{"compound": "CdInIO6", "space_group": "P321", "system": "(10-10) surface", "method": "DD-RSH-CAM, with the vacuum from r2SCAN+rVV10", "ionisation energy by DD-RSH-CAM [eV]": 10.56, "electron affinity by DD-RSH-CAM [eV]": 6.01}
{"compound": "(10-10) BaPt5 surface", "space_group": "P6/mmm", "system": "another cut", "method": "DFT (r2SCAN)", "surface energy [J/m²]": 1.48}
{"compound": "CH3-terminated Si(111) at a strain of +0.5%", "method": "DFT (PBEsol)", "grafting energy [eV per site]": 0.380}
{"compound": "(111) La3Ge surface", "space_group": "Pm-3m", "method": "DFT (PBE)", "surface energy [J/m²]": 0.69}